PBE0-D3(BJ) gives the gas-phase reaction SiH(NMe2)3 → Si(NMe2)3 + H a BDE_298 of 374.2 kJ/mol and a reaction entropy at 298 K and 1 bar of 132 J/(mol K).
PBE0-D3(BJ) predicts that the gas-phase reaction Sn(SiMe3)Cl3 → SnCl3 + SiMe3 has a BDE_298 of 292.6 kJ/mol and a reaction entropy at 298 K and 1 bar of 172 J/(mol K).
CCSD(T)//PBE0-D3(BJ) predicts that the gas-phase reaction RhCp(CO)(PH3) → RhCp(CO) + PH3 (remark: not checked against measurements; a ground state's spin is unsure) has a BDE_298 of 204.3 kJ/mol.
CCSD(T)//PBE0-D3(BJ) predicts that the gas-phase reaction Mg(iBu)2 → Mg(iBu) + iBu (remark: not checked against measurements) has a BDE_298 of 251.4 kJ/mol.
ωB97M-V//PBE0-D3(BJ) predicts that the gas-phase reaction MnCp(CO)2(OH2) → MnCp(CO)(OH2) + CO (remark: this method missed its lab check; unsure, as CCSD(T) disagrees; a ground state's spin is unsure) has a BDE_298 of 119.1 kJ/mol, a ΔG_rxn at 298 K and 1 bar of 54 kJ/mol, a ΔG_rxn at 500 K and 1 bar of 10 kJ/mol and a ΔG_rxn at 700 K and 1 bar of -34 kJ/mol.
r²SCAN-D4//PBE0-D3(BJ) predicts that the gas-phase reaction AlBr → Al + Br (remark: not checked against measurements) has a BDE_298 of 435.9 kJ/mol.
r²SCAN-D4//PBE0-D3(BJ) gives the gas-phase reaction BiH2(iBu) → BiH2 + iBu (remark: not checked against measurements) a BDE_298 of 173.7 kJ/mol.
CCSD(T)//PBE0-D3(BJ) predicts that the gas-phase reaction CuCl(C2H4) → CuCl + C2H4 has a BDE_298 of 177.5 kJ/mol.
ωB97M(2)//PBE0-D3(BJ) gives the gas-phase reaction Al(hmds)3 → Al(hmds)2 + hmds (hmds: bis(trimethylsilyl)amido) (remark: not checked against measurements) a BDE_298 of 473.6 kJ/mol.
PBE0-D3(BJ) predicts that the gas-phase reaction Rh(MeCp)(CO)2 → Rh(CO)2 + MeCp (remark: not checked against measurements) has a BDE_298 of 355.0 kJ/mol and a reaction entropy at 298 K and 1 bar of 209 J/(mol K).
r²SCAN-D4//PBE0-D3(BJ) gives the gas-phase reaction IrCl → Ir + Cl (remark: not checked against measurements; spin-orbit coupling is treated only roughly) a BDE_298 of 355.8 kJ/mol.
r²SCAN-D4//PBE0-D3(BJ) gives the gas-phase reaction Hf(OMe)4(CO) → Hf(OMe)4 + CO (remark: not checked against measurements) a BDE_298 of 9.1 kJ/mol.
PBE0-D3(BJ) gives the gas-phase reaction Fe(CO)4(N2) → Fe(CO)3(N2) + CO (remark: this method missed its lab check; a ground state's spin is unsure) a BDE_298 of 124.5 kJ/mol and a reaction entropy at 298 K and 1 bar of 190 J/(mol K).
ωB97M(2)//PBE0-D3(BJ) gives the gas-phase reaction InMe2(dmp) → InMe(dmp) + Me (dmp: 3-dimethylaminopropyl) (remark: not checked against measurements) a BDE_298 of 279.9 kJ/mol.
ωB97M-V//PBE0-D3(BJ) gives the gas-phase reaction Si(NMe2)3(NEt2) → Si(NMe2)2(NEt2) + NMe2 (remark: not checked against measurements) a BDE_298 of 421.6 kJ/mol, a ΔG_rxn at 298 K and 1 bar of 356 kJ/mol, a ΔG_rxn at 500 K and 1 bar of 313 kJ/mol and a ΔG_rxn at 700 K and 1 bar of 270 kJ/mol.
r²SCAN-D4//PBE0-D3(BJ) predicts that the gas-phase reaction Ga(hmds)3 → Ga(hmds)2 + hmds (hmds: bis(trimethylsilyl)amido) (remark: not checked against measurements) has a BDE_298 of 361.1 kJ/mol.
r²SCAN-D4//PBE0-D3(BJ) gives the gas-phase reaction GaMe2(nPr) → GaMe2 + nPr (remark: not checked against measurements) a BDE_298 of 273.3 kJ/mol.
ωB97M-V//PBE0-D3(BJ) predicts that the gas-phase reaction TaCl4(NMe2) → TaCl4 + NMe2 (remark: not checked against measurements) has a BDE_298 of 296.7 kJ/mol, a ΔG_rxn at 298 K and 1 bar of 242 kJ/mol, a ΔG_rxn at 500 K and 1 bar of 205 kJ/mol and a ΔG_rxn at 700 K and 1 bar of 169 kJ/mol.
PBE0-D3(BJ) gives the gas-phase reaction SnH2Br2 → SnHBr2 + H a BDE_298 of 281.2 kJ/mol and a reaction entropy at 298 K and 1 bar of 123 J/(mol K).
CCSD(T)//PBE0-D3(BJ) gives the gas-phase reaction Si(allyl)H3 → SiH3 + allyl (remark: not checked against measurements; the program warned about an electronic state) a BDE_298 of 300.6 kJ/mol.
PBE0-D3(BJ) predicts that the gas-phase reaction Hf(vinyl)4 → Hf(vinyl)3 + vinyl (remark: not checked against measurements) has a BDE_298 of 335.8 kJ/mol and a reaction entropy at 298 K and 1 bar of 160 J/(mol K).
PBE0-D3(BJ) predicts that the gas-phase reaction ScPhCl2 → ScCl2 + Ph (remark: not checked against measurements) has a BDE_298 of 322.1 kJ/mol and a reaction entropy at 298 K and 1 bar of 156 J/(mol K).
PBE0-D3(BJ) predicts that the gas-phase reaction CuCl(py) → CuCl + pyridine (py: pyridine) (remark: this method missed its lab check) has a BDE_298 of 185.3 kJ/mol and a reaction entropy at 298 K and 1 bar of 151 J/(mol K).
ωB97M(2)//PBE0-D3(BJ) gives the gas-phase reaction AuMe3(py) → AuMe3 + pyridine (py: pyridine) (remark: this method missed its lab check) a BDE_298 of 133.1 kJ/mol.